{"compound": "insertion channel of the gas-phase SiF₂ + HfCl₄ reaction leading to Hf(SiClF₂)Cl₃", "method": "ωB97X-D3(BJ)", "ΔS_TS (298 K, 1 bar, singlet, step 1 of 2, vs. separated reactants) [J/(mol K)]": -167.0, "ΔZPVE (TS minus isolated reactants, singlet PES, step 1 of 2) [kJ mol⁻¹]": 3.7}
{"compound": "Rh(CH₂CHCH₂)₃ + AlH(CH₃)₂ → RhH(CH₂CHCH₂)₂ + Al(CH₂CHCH₂)(CH₃)₂ (gas-phase ligand exchange)", "method": "ωB97X-D3(BJ)", "ΔS_TS (298 K, 1 bar, singlet, step 1 of 2, vs. separated reactants) [J/(mol K)]": -194.7, "ΔZPVE (TS minus isolated reactants, singlet PES, step 1 of 2) [kJ mol⁻¹]": 5.4}
{"compound": "the gas-phase ligand exchange Rh(CH2CHCH2)(CO)2 + BH3 → RhH(CO)2 + BH2CH2CHCH2", "method": "ωB97X-D3(BJ)", "ΔS_TS (298 K, 1 bar, singlet, step 1 of 2, vs. separated reactants) [J/(mol K)]": -140.4, "ΔZPVE (TS minus isolated reactants, singlet PES, step 1 of 2) [kJ mol⁻¹]": 7.4}
{"compound": "RhCl₃ + Al(C₂H₅)₃ → Rh(C₂H₅)Cl₂ + Al(C₂H₅)₂Cl (gas-phase ligand exchange)", "method": "ωB97X-D3(BJ)", "remark": "a ground state's spin is unsure", "ΔS_TS (298 K, 1 bar, singlet, step 2 of 2, vs. separated reactants) [J/(mol K)]": -207.4, "ΔZPVE (TS minus isolated reactants, singlet PES, step 2 of 2) [kJ mol⁻¹]": 9.2}
{"compound": "the gas-phase ligand exchange RhCl(CO)2 + SiH2Cl2 → RhH(CO)2 + SiHCl3", "method": "ωB97X-D3(BJ)", "ΔS_TS (298 K, 1 bar, singlet, step 2 of 2, vs. separated reactants) [J/(mol K)]": -181.8, "ΔZPVE (TS minus isolated reactants, singlet PES, step 2 of 2) [kJ mol⁻¹]": -0.8}
{"compound": "oxidative addition reaction Co(CO)₂(NO) + Si₂H₆ → Co(SiH₃)₂(CO)₂(NO) in the gas phase", "method": "ωB97X-D3(BJ)", "remark": "spin-contaminated", "ΔS_TS (298 K, 1 bar, singlet, step 1 of 2, vs. separated reactants) [J/(mol K)]": -168.9, "ΔZPVE (TS minus isolated reactants, singlet PES, step 1 of 2) [kJ mol⁻¹]": 5.1}
{"compound": "TaF₅ + BCl₃ → TaClF₄ + BCl₂F (gas-phase ligand exchange)", "method": "ωB97X-D3(BJ)", "ΔS_TS (298 K, 1 bar, singlet, step 2 of 2, vs. separated reactants) [J/(mol K)]": -169.5, "ΔZPVE (TS minus isolated reactants, singlet PES, step 2 of 2) [kJ mol⁻¹]": 2.7}
{"compound": "oxidative addition reaction Ru(CO)₃ + CH₃CH₂I → Ru(C₂H₅)I(CO)₃ in the gas phase", "method": "ωB97X-D3(BJ)", "transition-state entropy at 298 K and 1 bar (relative to the separated reactants, singlet path) [J/(mol K)]": -192.2, "zero-point contribution to the transition-state enthalpy (relative to the separated reactants, singlet path) [kJ/mol]": -1.4}
{"compound": "the gas-phase ligand exchange Cu(acac)2 + AlH(CH3)2 → CuH(acac) + Al(acac)(CH3)2", "system": "acac: acetylacetonate", "method": "ωB97X-D3(BJ)", "transition-state entropy at 298 K and 1 bar (relative to the separated reactants, doublet path, step 2 of 2) [J/(mol K)]": -187.2, "zero-point contribution to the transition-state enthalpy (relative to the separated reactants, doublet path, step 2 of 2) [kJ/mol]": 8.6}
{"compound": "gas-phase reaction HfCpCl3 + HOSiH2OSiH2OH → Hf(OSiH2OSiH2OH)Cl3 + CpH", "system": "path: direct proton transfer from the second OH; second reactant: a molecular model of a pair of neighbouring silanols; surface modeled: silica", "method": "ωB97X-D3(BJ)", "ΔS_TS (298 K, 1 bar, singlet, step 2 of 2, vs. separated reactants) [J/(mol K)]": -225.8, "ΔZPVE (TS minus isolated reactants, singlet PES, step 2 of 2) [kJ mol⁻¹]": -3.7}
{"compound": "gas-phase oxidative addition MoCp(CO)(NO) + H2 → MoH2Cp(CO)(NO)", "method": "ωB97X-D3(BJ) (ωB97X-V for some structures)", "transition-state entropy at 298 K and 1 bar (relative to the separated reactants, quintet path, step 1 of 2) [J/(mol K)]": -81.9, "zero-point contribution to the transition-state enthalpy (relative to the separated reactants, quintet path, step 1 of 2) [kJ/mol]": 0.9}
{"compound": "the gas-phase ligand exchange CuCl + AlH(CH3)2 → CuH + Al(CH3)2Cl", "method": "ωB97X-D3(BJ)", "ΔS_TS (298 K, 1 bar, singlet, step 1 of 2, vs. separated reactants) [J/(mol K)]": -168.0, "ΔZPVE (TS minus isolated reactants, singlet PES, step 1 of 2) [kJ mol⁻¹]": 4.3}
{"compound": "silyl-transfer reaction MoO₂Cl₂ + Si₂H₆ → MoO₂(SiH₃)Cl + SiH₃Cl in the gas phase", "method": "ωB97X-D3(BJ)", "transition-state entropy at 298 K and 1 bar (relative to the separated reactants, singlet path) [J/(mol K)]": -167.9, "zero-point contribution to the transition-state enthalpy (relative to the separated reactants, singlet path) [kJ/mol]": 8.2}
{"compound": "vapor-phase HCHO addition to MoO₂F₂ producing Mo(HCOO)(OH)F₂", "method": "ωB97X-D3(BJ)", "ΔS_TS (298 K, 1 bar, singlet, step 2 of 2, vs. separated reactants) [J/(mol K)]": -188.0, "ΔZPVE (TS minus isolated reactants, singlet PES, step 2 of 2) [kJ mol⁻¹]": 4.1}
{"compound": "gas-phase ligand exchange IrCp(CO)2 + Al(CH3)3 → Ir(CH3)(CO)2 + Al(CH3)2Cp", "method": "ωB97X-D3(BJ)", "ΔS_TS (298 K, 1 bar, singlet, step 1 of 2, vs. separated reactants) [J/(mol K)]": -188.0, "ΔZPVE (TS minus isolated reactants, singlet PES, step 1 of 2) [kJ mol⁻¹]": 3.7}
{"compound": "gas-phase formation of MoO₂(NH₂NH)I and HI from MoO₂I₂ and N₂H₄ by protonolysis", "method": "ωB97X-D3(BJ)", "ΔS_TS (298 K, 1 bar, singlet, step 2 of 2, vs. separated reactants) [J/(mol K)]": -168.2, "ΔZPVE (TS minus isolated reactants, singlet PES, step 2 of 2) [kJ mol⁻¹]": -10.6}